DFT results

At the PBEsol on rescaled r²SCAN geometries level, an unsupported (001) film with a thickness of 0.71 nm, made of TiSi2 (Cmcm) (4-atomic-layer film with current flowing along [100] at 300 K) (remark: not checked against measurements) shows a ballistic conductance per width (Fermi level shifted by -0.2 eV) of 4.78 G₀/nm, a ballistic conductance per width (Fermi level shifted by -0.1 eV) of 4.75 G₀/nm, a ballistic conductance per width (Fermi level shifted by +0.1 eV) of 4.49 G₀/nm and a ballistic conductance per width (Fermi level shifted by +0.2 eV) of 3.51 G₀/nm.

At the r²SCAN+rVV10 level, Pca2₁ HfO2 with 6.25% In on cation sites, compensated by vacancies on 1.56% of O sites (Hf30In2O63 SQS (one configuration), (001) film strained biaxially by +2%, collective polarization reversal, o-t-o path) (remark: not checked against measurements; the path passes a structure below both polar states; the tetragonal structure is no minimum here, so the path may pass by others) shows a switching barrier of 57.2 meV per formula unit.

At the ωB97M-V//r²SCAN+rVV10 level, the reaction Si* + F* + iPrOH(g) → Si(OiPr)* + HF(g) at a top Si atom (originally bonded to 3 N and 1 F) on (0001) face of beta-Si3N4 bearing 6.0 fluorine atoms and 6.0 NH per square nanometer (surface unit cell of 1.50 nm²) (remark: not checked against measurements) shows a reaction energy of the ligand's uptake of 0.16 eV.

At the HSE06 level, an O–Ge defect pair (O_N–Ge_Al) in w-AlN (charge +1, spin 1/2, about Cs symmetry, nucleus: N with 1 Ge at 1.90 Å and 3 Al at 1.90 to 1.93 Å, 1.9 Å from the atom with the most spin) (remark: this charge is never the stable one) shows an isotropic ¹⁴N hyperfine coupling a of 29.5 MHz, an axial ¹⁴N hyperfine coupling b (A∥ = a + 2b) of 5.45 MHz, a quadrupole coupling eQVzz/h of ¹⁴N of 1.80 MHz, a field-gradient asymmetry η of 0.13, a net spin on the atom (in its Voronoi cell) of 0.107 electrons and a net s spin on the atom (in its PAW sphere) of 0.011 electrons.

At the PBEsol ΔSCF on r²SCAN+rVV10 geometries level, an O atom (in C12H21O5Ti; bonded to O and C; one of 2 alike) of the adsorbed product of the step O-Ti(C5Me5)(OMe)2* + O3 → O-Ti(OMe)2(C5Me5O3)* (earlier: Ti(C5Me5)(OMe)3 binds at O-H and loses OMe as MeOH) on α-cristobalite SiO2(101) with 4.9 single silanols per nm² (coverage 0.61 per nm²) (remark: its lab check passed, but had no case like this; the product may have lower forms; less sure, as electrons probably drifted into a level that the hole pulls down) shows a core-level O 1s binding energy (from the vacuum level of the adsorbate-free surface, calibrated to one measured line) of 538.84 eV and a core-level O 1s binding-energy shift (relative to the substrate's own line) of 0.90 eV.

According to LC-ωPBE-D3(BJ)/SMD//B3LYP-D4, aqueous Si-N bond scission in SiF3-NHSiF3 (a cluster representing silicon nitride) by HF in the presence of H3O⁺ (associative route in 1 M pre-associated etchant with 3 extra explicit solvent waters) (remark: this method missed its lab check; a structure keeps a stray imaginary mode) has a Gibbs energy of the product complex relative to the separated reactants (25 °C) of -29.2 kJ/mol.

According to r²SCAN+rVV10//rev-vdW-DF2, the loss of one I atom from adsorbed CH3CH2I to the Mo(110) surface, leaving C2H5* and I*, at a fluorine precoverage of 10.7 atoms per nm² (1.12 nm² surface supercell) (remark: the same calculation in rev-vdW-DF2 missed its lab check on clean surfaces' barriers; the layer has a lower arrangement that the search missed; the layer rearranges into a higher form than its reference, and a lower one may exist; any barrier to entering the layer is left out; further bonds break past the saddle) has an energy of the transition state relative to the gas-phase reactant of -0.92 eV.

According to RPBE//r²SCAN+rVV10, the etch step SF6(g) → 3 F (each on 1 Hf) + SF3 (near the surface, with no covalent bond to it), where the SF3 is held as a cation (SF6 breaking its S-F bond) on clean (-111)-oriented slab of monoclinic HfO2 (surface unit cell of 1.31 nm²) (remark: not checked against measurements) has an energy of the same dissociation (from the separated reactants to its lowest product found, which may be bonded otherwise than in the equation) of -0.80 eV.

At the r2SCAN level, a Zn atom (bonded to 4 O; 2.62 Å from the defect) at an O vacancy with one H 2.0 Å away (charge -1; as H on metal; the missing O was bonded to 3 In and 1 Zn; the metals nearest to the vacant site are Zn at 1.5 Å, In at 2.0 Å, In at 2.3 Å, In at 2.8 Å and In at 3.0 Å) in amorphous In-Zn oxide (In:Zn = 1:1) (remark: such values missed their lab check; a learned potential made the glass; it may ionize in a larger cell; metals trap two of the electrons, and in HSE06 such forms are almost never as stable as charge +1; the sign means little, as η is near 1) shows a quadrupole coupling C_Q of ⁶⁷Zn of -12.3 MHz and a field-gradient asymmetry η of 0.92.

According to r2SCAN, interstitial O near the interface of amorphous HfO2 on amorphous InGaZn4O7 (0.1 Å into the amorphous InGaZn4O7 from interface 2, bonded to 2 O at charge +2, bonded to 1 Ga + 1 Hf + 1 Zn at charge -2) (remark: one site in one model; the same calculation in HSE06 missed its lab check) has an effective correlation energy U (charge +1) of 1.42 eV and an effective correlation energy U (charge 0) of 0.29 eV.

At the PBEsol level, diffusion of the pair of substitutional S and a vacancy on Ni sites in bulk NiAl (remark: the same calculation in r2SCAN missed its lab check) shows a migration barrier of 2.70 eV.

At the HSE06-D3(BJ)//r²SCAN+rVV10 level, the etch step (*F)(*O)2(*OH)GaF2 → the surface without it + GaF3(g) (GaF3 leaving; once the site has reacted with 3 HF) on β-Ga2O3(010) (clean surface) (1.37 nm² supercell) (remark: the surface is metastable, as it has a lower form) shows a calculated gap of the thin slab with its surface states (before the step) of 3.08 eV, a highest occupied level of the slab (before the step, relative to vacuum) of -7.49 eV and a lowest unoccupied level of the slab (before the step, relative to vacuum) of -4.41 eV.

According to HSE06, a Cl–Al defect pair (Cl_O–Al_Zr) in monoclinic ZrO2 (charge +1, spin 1/2, on the O site with 3 Zr at a mean 2.09 Å, about C1 symmetry, nucleus: Cl with 1 Al at 2.31 Å, 2 Zr at 2.52 to 2.55 Å and 1 O at 2.63 Å, part of the defect, 2.63 Å from the atom with the most spin) (remark: this charge is never the stable one; the isotropic part lacks core polarization; in a test radical the isotropic part was over 25% off the all-electron value) has an isotropic ³⁵Cl hyperfine coupling a of 11.7 MHz and an axial ³⁵Cl hyperfine coupling b (A∥ = a + 2b) of 11.2 MHz.

According to optB88-vdW//rev-vdW-DF2, SiH4 adsorbed on Co/Si-terminated CoSi(100) precovered with 13.7 Si per nm² (1.17 nm² cell) (remark: the same calculation in rev-vdW-DF2 missed its lab check on clean surfaces; it may split as it lands; it binds differently on the clean surface) has a change in adsorption energy from the clean surface (positive if weaker) of 0.62 eV.

At the r²SCAN on HSE06 geometries level, a Mo-for-In substitution in bixbyite In2O3 (charge +1, spin 1, on the In site with 6 O at a mean 2.19 Å, about C2 symmetry, nucleus: In with 6 O at 2.13 to 2.28 Å, 3.85 Å from the atom with the most spin, mean of 2 alike) shows a quadrupole coupling eQVzz/h of ¹¹⁵In of 171 MHz and a net spin on the atom (in its Voronoi cell) of 0.003 electrons.

According to HSE06+D3(BJ)//r²SCAN+rVV10, a cluster of 2 Nb atoms on adsorbate-free Si(100) in the p(2×2) buckled-dimer reconstruction (most stable structure located, not reacted with the substrate) (remark: the same calculation in r2SCAN+rVV10 missed its lab check; may include a change of the surface itself; the intact adatom is only metastable; rests on an intact structure that is metastable against reacting with the surface) has a binding energy per atom against isolated adatoms (positive if bound) of 0.21 eV and an energy to detach one atom as an isolated adatom of 0.42 eV.

According to r2SCAN, an extra Ti atom in hydrogenated amorphous silicon carbonitride (SiCN:H) with 39% H (charge +2, Fermi level at mid-gap, mean over cells' lowest sites) (remark: not checked against measurements; the glass is a bond-switching model; the glass settled further in some cells) has a solution energy (against bulk Ti) of 2.08 eV and a solution energy (against a free Ti atom) of -2.57 eV.

According to r²SCAN+rVV10, the reaction C2H5* + H* → C2H6(g) (recombinative desorption) at two neighbouring top atoms (N-C2H5 and N-H) on otherwise H-covered GaN(000-1) (H on three top atoms in four, 1.05 nm² cell) (remark: not checked against measurements) has a reaction energy (to the separated products) of 3.83 eV.

According to optB88-vdW//rev-vdW-DF2, the reaction Hf(N(CH3)2)(NH2)(Cp)* → Hf(N(CH3)2)Cp(NH)* + H* on Hf/N-terminated HfN(100) (remark: this method puts whole depositions too far uphill) has a reaction energy (each species adsorbed separately) of -0.66 eV.

At the r²SCAN+rVV10 level, the reaction 1/2 O2(g) → O(surface) on Ge(100)-(2×1):H (one H per dimer atom) with 1.6 O per nm² adsorbed (surface unit cell of 1.28 nm²) (remark: this method missed its lab check on metals; a rebuilt layer, which a real surface needn't reach) shows a mean reaction energy (from zero up to this coverage) of -2.62 eV and a mean reaction energy (from 0.8 per nm² up to this coverage) of -2.74 eV.

According to ωB97M-V/SMD//B3LYP-D4, the aqueous cleavage of the Hf-N bond of HfF3-NH2 (a cluster model of the oxidised surface of a nitride of Hf) by HF with H3O⁺ (3 further explicit waters, etchant at 1 mol/L, its parts already together, a path on which the metal first binds the new group) (remark: this method missed its lab check; includes the metal's uptake of water; the metal may hold too few waters) has a Gibbs energy of the reactant complex relative to the separated reactants (25 °C) of -179.6 kJ/mol, a Gibbs energy of the first transition state relative to the separated reactants (Hf-F forms and H transfer, 25 °C) of -162.2 kJ/mol, a Gibbs energy of the intermediate relative to the separated reactants (with the bond whole and a new group other than water on the metal, 25 °C) of -195.2 kJ/mol, a Gibbs energy of the second transition state relative to the separated reactants (Hf-N breaks and 2 H transfers, 25 °C) of -148.2 kJ/mol and a Gibbs energy of the product complex relative to the separated reactants (25 °C) of -244.4 kJ/mol.

According to HSE06 ΔSCF on r²SCAN geometries, an In atom (with a share of the trapped electrons; neighbours O at 2.11, 2.12 and 2.12 Å; nearest metal In at 2.80 Å; 1.77 Å from the defect) at an O vacancy with one H 3.6 Å away (charge -1; as H on metal; the missing O was bonded to 2 In and 2 Zn; the metals nearest to the vacant site are In at 1.8 Å, In at 2.1 Å, Zn at 2.3 Å, Zn at 2.4 Å and In at 3.5 Å) in amorphous In-Ga-Zn oxide (In:Ga:Zn = 1:1:4) (remark: not checked against measurements; a learned potential made the glass; it may ionize in a larger cell; metals trap two of the electrons, and in HSE06 such forms are almost never as stable as charge +1; without the cell's charged background, about 0.2 eV higher per unit of positive charge) has a core-level In 3d binding-energy shift (relative to its element's mean in the defect-free film) of -0.89 eV.

At the r²SCAN-D4/SMD//B3LYP-D4 level, the aqueous cleavage of the Si-Si bond of SiH-Si at a corner of a ten-atom cage cut from silicon and capped with H, as on a (111) face (a cluster model of silicon) by HF2⁻ with NH4⁺ (3 further explicit waters, etchant at 1 mol/L, its parts already together, associative path) (remark: this method missed its lab check; the change with temperature is unreliable; rough, as its top isn't a saddle) shows a log10 of the Eyring rate per bond in s⁻¹ (80 °C, 1 mol/L of preassociated etchant) of -6.6.

According to r²SCAN+rVV10, a free-standing (-111) film of 6 cation layers cut from monoclinic (P21/c) ZrO2 (with 2 H2O taken up on each face, doped with 2 Al for Zr and 1 O vacancy per 44 Å² cell, dopants in the middle layers) (remark: not checked against measurements; sensitive to the arrangement of H; the k-mesh can miss a band edge) has an ionisation energy (mean of both faces) of 6.50 eV, an electron affinity (mean of both faces) of 2.25 eV and a calculated band gap (counting any surface states) of 4.25 eV.